Computed values

Crystal, Space group, Functional, Result
ScPd₆Au₅, #71, r2SCAN meta-GGA, average QTAIM atomic volume of Sc 9.8 Å3; average QTAIM atomic volume of Pd 15.9 Å3; average QTAIM atomic volume of Au 17.9 Å3
C₁₃H₁₆N₂O₄, #4, r2SCAN+rVV10, average QTAIM atomic volume of C 8.1 Å3; average QTAIM atomic volume of H 5.5 Å3; average QTAIM atomic volume of O 17.0 Å3; average QTAIM atomic volume of N 11.5 Å3
Cd₂Sb₂O₇, #74, r2SCAN meta-GGA, average QTAIM atomic volume of Cd 14.8 Å3; average QTAIM atomic volume of Sb 8.8 Å3; average QTAIM atomic volume of O 12.8 Å3
Sr₅SnS₆, #12, r2SCAN+rVV10, average QTAIM atomic volume of Sr 18.8 Å3; average QTAIM atomic volume of Sn 23.8 Å3; average QTAIM atomic volume of S 34.1 Å3